First-principles data

Task: estimate the r2SCAN+rVV10 result for NaBaBSe3 (C2/m, No. 12).
Answer: electron density of states mass 1.4 m_e, effective density of conduction states at 300 K 4.3e+19 per cm³, distance to the next conduction band 0.37 eV, hole mass 0.80 m_e, hole density of states mass 2.1 m_e and effective density of valence states at 300 K 7.7e+19 per cm³

Task: estimate the r2SCAN+U result for KPu2F8 (C2/m).
Answer: net magnetic moment 0.8 μB/atom

Q: What does DFT-r2SCAN give for lithium potassium molybdate (Cc, No. 9)?
A: The energy above hull is 0.0 meV/atom, the cohesive energy is 5.08 eV/atom and the density is 2.89 g/cm³.

Task: estimate the r2SCAN+U result for Ba3Fe2IrO9 (P63mc, No. 186).
Answer: formation energy -2.2 eV/atom

Q: What does r2SCAN+rVV10 shifted to the HSE06 gap give for C31H24N9O (P1, No. 1)?
A: The onset of direct absorption at 10 per μm is 1.42 eV and the efficiency of an ideal solar cell 0.5 μm thick by direct absorption is 9.9 %.

Q: What does r2SCAN+U+rVV10 give for Cd2MnI6 (P-31m, No. 162)?
A: The net magnetic moment is 0.0 μB/atom.

Task: estimate the DFT-r2SCAN result for YbFe2Al10 (Cmcm).
Answer: electrons per atom (filled shells, Al 3p) 2.2 and band centre from the Fermi level (filled shells, Al 3p) -4.02 eV

Q: What does r2SCAN+U give for SrMnF6 (R-3m, No. 166)?
A: The bulk modulus is 68 GPa.

Q: What does r2SCAN shifted to the HSE06 gap with spin–orbit coupling give for Cs6Po2Se (Immm, No. 71)?
A: The refractive index at 589 nm (along a) is 2.26, the refractive index at 589 nm (along b) is 2.27 and the refractive index at 589 nm (along c) is 2.25.

Task: estimate the DFT-r2SCAN result for Hf3TiRu2 (P4/mmm, No. 123).
Answer: elastic constant (C11) 320 GPa, elastic constant (C12) 88.8 GPa, elastic constant (C13) 98.4 GPa, elastic constant (C33) 215 GPa, elastic constant (C44) 81.6 GPa and elastic constant (C66) 63.1 GPa

Q: What does DFT-r2SCAN give for Ti5MnIr4 (P4/mmm, No. 123)?
A: The states at the Fermi level per eV per atom of its element (Ti 3d) is 0.68, the states at the Fermi level per eV per atom of its element (Mn 3d) is 0.14 and the states at the Fermi level per eV per atom of its element (Ir 5d) is 0.20.

Task: estimate the DFT-r2SCAN result for CoSnAs (Pmn21).
Answer: largest spin moment within a sphere 0.68 μB, mean spin splitting in the top 1 eV of filled states 0.038 eV and mean spin splitting in the bottom 1 eV of empty states 0.044 eV